DFT (r2SCAN) gives Ho2Pt (space group Pnma) a N(EF) of 0.86 per eV per atom.
hybrid DFT (HSE06) gives Mg3(OH)2F4 (space group Pnnm) a calculated minimum direct band gap of 7.86 eV and a calculated band gap in the presence of spin-orbit coupling of 7.86 eV.